DFT results

(110) BCC W/(111) FCC Ir stack, listed from the bottom up, matched at 14:15 surface cells, strained by up to 1.4%, each crystal's close-packed rows turned from the last one's by 11°
functional: r2SCAN meta-GGA
remark: this method missed its lab check; an idealized interface
work of adhesion between lower W and upper Ir: 5.54 J m⁻²

fcc Rh(111)–fcc Rh(111) contact with a bcc Mo(110) interlayer 2 monolayers thick, listed from the bottom up, matched at 6:5:6 surface cells, strained by up to 3%, each crystal's close-packed rows turned from the last one's by 19° then 19°, the two leads twinned
functional: r2SCAN meta-GGA
remark: this method missed its lab check; an idealized interface; it has moments that may be an artifact
Wad of the Mo/upper Rh interface: 4.73 J m⁻²

coincidence interface of NiAl(110) with Si-terminated 3C-SiC(111), matched at 10:14 surface cells, rotated by 10.9°, SiC strained by 1.4% and -0.6%
functional: r2SCAN meta-GGA
remark: this method missed its lab check; an idealized interface; its electronic or magnetic state is unsure
Wad: 3.04 J m⁻²
W_sep, each face keeping its interfacial atoms: 3.04 J m⁻²

fcc Cu(111) / 1 atomic plane of bcc W(110) / fcc Cu(111) junction, listed from the bottom up, matched at 9:7:9 surface cells, strained by up to 1.7%, each crystal's close-packed rows turned from the last one's by 7° then 7°, the two leads aligned
functional: r2SCAN meta-GGA
remark: this method missed its lab check; an idealized interface
Wad of the W/upper Cu interface: 4.16 J m⁻²

fcc Al(111)/NaCl-type TiN(001) (4 atomic layers)/fcc Al(111) stack, listed from the bottom up, matched at 12:10:12 surface cells, strained by up to 3.7%, close-packed rows parallel, the two leads aligned
functional: RPBE
remark: the same calculation in r2SCAN missed its lab check; an idealized interface
adhesion energy per unit area at the upper Al/TiN interface: 0.61 J m⁻²

fcc Cu(111) / 1 atomic plane of rock-salt TiN(001) / fcc Cu(111) junction, listed from the bottom up, matched at 5:3:5 surface cells, strained by up to 2.3%, each crystal's close-packed rows turned from the last one's by 14° then 14°, the two leads aligned
functional: RPBE
remark: the same calculation in r2SCAN missed its lab check; an idealized interface
adhesion energy per unit area at the upper Cu/TiN interface: 1.10 J m⁻²

the CsCl-type RuAl(110) / 6 atomic planes of rock-salt TiN(001) / CsCl-type RuAl(110) junction, listed from the bottom up, matched at 7:10:7 surface cells, strained by up to 0.9%, each crystal's close-packed rows turned from the last one's by 9° then 9°
functional: r2SCAN meta-GGA
remark: this method missed its lab check; an idealized interface; it has moments that may be an artifact
work of adhesion between the TiN and the upper RuAl: 2.22 J m⁻²

the rock-salt TiN(001) / L12 Al3Sc(111) junction, listed from the bottom up, matched at 10:3 surface cells, strained by up to 1.8%, close-packed rows parallel
functional: DFT (PBEsol)
remark: the same calculation in r2SCAN missed its lab check; an idealized interface
Wad (Al₃Sc on TiN): 1.43 J m⁻²

bcc Mo(110) / Lu-terminated C15 Al2Lu(111) junction, listed from the bottom up, matched at 14:4 surface cells, strained by up to 2.9%, close-packed rows parallel
functional: r2SCAN meta-GGA
remark: this method missed its lab check; an idealized interface; it has moments that may be an artifact
Wad (Al₂Lu on Mo): 2.95 J m⁻²

the hcp Ru(0001) / 11 atomic planes of N-terminated rock-salt TiN(111) / hcp Ru(0001) junction, listed from the bottom up, matched at 9:7:9 surface cells, strained by up to 1.6%, each crystal's close-packed rows turned from the last one's by 19° then 19°
functional: DFT (PBEsol)
remark: the same calculation in r2SCAN missed its lab check; an idealized interface
adhesion energy per unit area at the upper Ru/TiN interface: 3.18 J m⁻²

Rh/TaN/Rh trilayer of fcc Rh(111) and Ta-terminated rock-salt TaN(111), 11 atomic planes thick, listed from the bottom up, matched at 4:3:4 surface cells, strained by up to 0.1%, each crystal's close-packed rows turned from the last one's by 30° then 30°, the two leads twinned
functional: DFT (PBEsol)
remark: the same calculation in r2SCAN missed its lab check; an idealized interface; a lower structure may exist
adhesion energy per unit area at the upper Rh/TaN interface: 6.17 J m⁻²

bcc W(110) / Ti-terminated C49 TiSi2(010) junction, listed from the bottom up, matched at 9:5 surface cells, strained by up to 1.8%, close-packed rows parallel
functional: r2SCAN meta-GGA
remark: this method missed its lab check; an idealized interface; a lower structure may exist
Wad (TiSi₂ on W): 4.23 J m⁻²